Calculations on a surface O atom (bonded to H and Al, and to Hf of the adsorbate; donating an H bond to Cl; 0.6 Å below the adsorbate-free surface's top heavy atom) beside intact adsorbed HfCp2Cl2 on amorphous Al2O3 bearing 7.2 OH groups per square nanometer (0.90 nm⁻² coverage) with HSE06 ΔSCF on r2SCAN+rVV10 geometries (remark: its lab check passed, but had no case like this; one small patch, and a learned potential made the glass; the surface is metastable, as it has a lower form) yield a core-level O 1s binding energy (from the vacuum level of the adsorbate-free surface, calibrated to one measured line) of 536.73 eV and a core-level O 1s binding-energy shift (relative to the substrate's own line) of 0.74 eV.
With r2SCAN ΔSCF on r2SCAN+rVV10 geometries, we obtain for a surface O atom (bonded to Si, and to Si of the adsorbate; 0.2 Å below the adsorbate-free surface's top heavy atom) beside reacted SiF2 (inserted into a surface Si-O bond) on amorphous SiO2 bearing 4.1 OH groups per square nanometer (0.69 nm⁻² coverage) (remark: its lab check passed, but had no case like this; one small patch, and a learned potential made the glass; the surface is metastable, as it has a lower form; other products may be lower) a core-level O 1s binding energy (from the vacuum level of the adsorbate-free surface, calibrated to one measured line) of 538.12 eV, a core-level O 1s binding-energy shift (relative to the substrate's own line) of -0.09 eV, an initial-state part of the O 1s shift (relative to the substrate's own line) of -0.21 eV and a final-state (screening) part of the O 1s shift (relative to the substrate's own line) of 0.12 eV.